Computed values

- (001) tetragonal Co4SrGe6 surface [I-42m, no. 121], 8.5 Å thin film: DFT-HSE06 E_vac − E_CBM 4.19 eV
- TlHF2, thin film exposing the (100) face, about 9 Å thick, orientation given in the ordered crystal's axes, with chlorine in place of the outermost fluorine: sX-LDA E_vac − E_CBM 4.69 eV
- monoclinic PtTeSe4 [C2/m, no. 12], ultrathin sheet, N = 2 layers: DFT (LDA) E_vac − E_CBM 5.17 eV
- hexagonal LaScO3 (lanthanum scandium oxide) [P-6m2, no. 187], (11-20) slab, 8.9 Å thin film: DFT-HSE06 E_vac − E_CBM 3.89 eV
- (11-20) trigonal Hg3S2Se surface [P3m1, no. 156], 8.4 Å thin film: HSEsol+SOC (remark: doubtful: the cells may differ in a second way, such as a distortion that only some of them made, so their differences needn't come from the stated change) E_vac − E_CBM 4.62 eV
- tetragonal AcOBr (actinium oxybromide) [P4/nmm, no. 129], (100) slab, 4.3 Å thin film: HSE12 E_vac − E_CBM 2.05 eV
- Ca2V2O7 [C2/m], (110) surface, 16.7 Å film: HISS E_vac − E_CBM 2.88 eV
- tetragonal KBH4 (potassium tetrahydroborate) [P42/nmc, no. 137], (001) slab, 13.0 Å thin film: DFT-PBEsol E_vac − E_CBM 0.94 eV
- (010) monoclinic AgCsS3 surface [C2/c, no. 15], 12.9 Å thin film: DFT-HSE06 E_vac − E_CBM 2.96 eV
- Y2CuO4 [Cmce], (110) surface, 9.8 Å film: DFT-r2SCAN E_vac − E_CBM 4.35 eV
- (110) monoclinic K3BP2 surface [C2/c, no. 15], 18.5 Å thin film: HISS E_vac − E_CBM 1.17 eV
- orthorhombic MoSSe [Pnnm, no. 58], ultrathin sheet, N = 2 layers: r²SCAN+D3(BJ) E_vac − E_CBM 4.13 eV